Calculations on MnPd2 in Pnma (+2% biaxial strain in the (001) plane) with GGA-PBEsol yield a longest Mn bond length in the first coordination shell of 2.913 Å and an out-of-plane strain normal to (001) of -1.401 %. Calculations on orthorhombic Na$_{3}$Sb (sodium antimonide) in Pmm2 with GGA-PBEsol yield a DOS within ~0.2 eV of E$_{F}$ of 0.227 states/eV per atom. Calculations on Na2MnF6 in Fm-3m with GGA-PBE yield a largest local spin magnetic moment μ$_{spin}$ of 2.835 μ_B. Calculations on In2GaPAs2 in P3m1 with PET-MAD-S 1.6 (machine-learned potential) yield an average volume per atom of 25.6 Å³ per atom. Calculations on rhombohedral NiZn in R$\bar{3}$m (optimized from the CuPt prototype) with MACE-MPA-0 (machine-learned potential) yield a relative energy E$_{rel}$ vs. the CsCl-type polymorph of 100.0 meV atom⁻¹. Calculations on Hg2SeTe in R3m with r2SCAN meta-GGA (remark: without LO-TO splitting) yield a highest optical phonon frequency at Γ of 159 1/cm. With GGA-PBEsol, we obtain for orthorhombic Fe$_{2}$CuAl in Pmmm a DOS within ~0.2 eV of E$_{F}$ of 0.526 states/eV per atom, a mean Fermi velocity ⟨v$_{F}$⟩ of 3.746 10⁵ m/s, a spin polarization near E$_{F}$ of -29.27 % and a largest local spin magnetic moment μ$_{spin}$ of 2.252 μ_B. With DFT-LDA, we obtain for L12 PdCu$_{3}$ in Pm$\bar{3}$m a DOS within ~0.2 eV of E$_{F}$ of 0.353 states/eV per atom. Calculations on tetragonal ordered Cd$_{0.5}$Zn$_{0.5}$Te in P$\bar{4}$m2 with GGA-PBE yield a lowest ω$_{opt}$(Γ) (< 0 if imaginary) of 46.20 1/cm. Calculations on trigonal ordered Na$_{0.5}$Li$_{0.5}$AgTe in P$\bar{3}$m1 with PET-OMat-S (machine-learned potential) yield an average volume per atom of 24.6 Å³ per atom. With PET-OMAD-S (machine-learned potential), we obtain for orthorhombic Be$_{2}$Pd$_{3}$ in Fmmm an average volume per atom of 11.7 Å³ per atom. With PET-MAD-S 1.6 (machine-learned potential), we obtain for Zr2VN3 in P-6m2 a lowest ω$_{opt}$(Γ) (< 0 if imaginary) of 123.2 1/cm. Calculations on tetragonal ordered BeS$_{0.8}$Se$_{0.2}$ in I$\bar{4}$m2 with PET-OMAD-S (machine-learned potential) yield a lowest ω$_{opt}$(Γ) (< 0 if imaginary) of 112.2 1/cm. Calculations on rhombohedral SnSb$_{2}$O$_{6}$ in R3 (R3 configuration, 50% heteroatomic pairs) with PBEsol0 yield a computed band gap E$_{g}$ of 3.03 eV. Calculations on Sn2PbSi5 in P-42m with GGA-PBEsol yield an E$_{f}$ of 0.22 eV per atom. With PET-OMAD-S (machine-learned potential), we obtain for NbTi3C2Si2 in Pmm2 (+1% biaxial strain in the (010) plane) an average volume per atom of 13.7 Å³ per atom.